DFT results

We ran r2SCAN meta-GGA on Zn5S2SeTe2 (R3m) (remark: without LO-TO splitting) and found that its highest Γ-point phonon frequency is 327 cm^-1.
We ran MACE-MPA-0 (machine-learned potential) on orthorhombic Ti8PbGe3 (titanium lead germanide) (Imm2) and found that its atomic volume is 16.6 Å^3/atom.
When cubic Ba3MgO (barium magnesium oxide) (Pm-3m) (biaxially strained by -1% in the (001) plane) is calculated with DFT-LDA, the atomic volume is 31.5 Å^3/atom.
We ran GGA-PBEsol on rhombohedral B1 In1 P2 (R3m) and found that its lowest optical phonon frequency at Γ (imaginary shown as negative) is 81.69 cm^-1.
When orthorhombic Fe4 Ge3 Si1 Y2 (Amm2) is calculated with r2SCAN meta-GGA (remark: doubtful: it relaxed to a cell whose proportions differ from the given one's by over 8%), the E_f is -0.51 eV atom⁻¹.
We ran rVV10 on triclinic As1 Hg2 I2 (P-1) (at a pressure of 6 GPa) and found that its atomic volume is 28.7 Å^3/atom.
We ran PET-MAD-S 1.6 (machine-learned potential) on AgSn2Te3 (Immm) (+3% uniaxial strain along [010]) and found that its strain energy is 5.895 meV per atom and its applied uniaxial stress (σ > 0 for tension) is 1.982 GPa.
We ran r2SCAN meta-GGA on monoclinic As1 Cd2 Sb3 Sn2 (C2) (uniaxially strained by +3% along [100]) (remark: without LO-TO splitting) and found that its highest Γ-point phonon frequency is 199 cm^-1.
When rhombohedral As3 In5 P1 Sb1 (R3m) is calculated with GFN1-xTB (tight binding), the atomic volume is 28.9 Å^3/atom.
We ran r2SCAN meta-GGA on orthorhombic Al1 In1 Se2 Sr1 Te2 (Pnc2) and found that its atomic volume is 32.5 Å^3/atom.
When monoclinic Br1 Ca4 I1 P2 (P2/m) is calculated with r2SCAN meta-GGA, the avg. NN distance at the Ca site (6 neighbors) is 3.072 Å.
When TlGeSbCl6 (P312) is calculated with r2SCAN meta-GGA, the lowest optical phonon frequency at Γ (imaginary shown as negative) is -115.2 cm^-1, the one-third of the trace of the high-frequency dielectric tensor is 3.900 and the long-wavelength index of refraction (isotropic average) is 1.975.
We ran HSE06 hybrid DFT on rhombohedral ordered In0.25Ga0.75N (R3m) (shear strain of +0.75% between the [1-100] and [11-20] directions) (remark: without LO-TO splitting) and found that its highest Γ-point phonon frequency is 739 cm^-1.
When monoclinic Ag1 In2 Li1 S2 Se2 (C2) is calculated with HSE12s, the electron band mass is 0.21 m_e.
When rhombohedral As1 In2 N1 (R3m) is calculated with vdW-DF3-opt1, the near-Fermi-level density of states (DOS, window half-width ≈ 0.2 eV) is 0.189 states/eV per atom and the average Fermi velocity is 4.054 10⁵ m/s.
We ran HSE06 hybrid DFT on YNi2Zn (R-3m) and found that its θ_D^el is 307.1 K.